Calculated properties

Compound & Space group & Case & Theory & Density ρ [g/cm3] & E_coh per atom [eV/atom] & Electronic DOS g(E_F) [per eV per atom] \\
\hline
Pt2IrTe6 & P-3m1 & non-spin-polarized & r2SCAN+rVV10 & 10.09 & 4.28 & 0.218 \\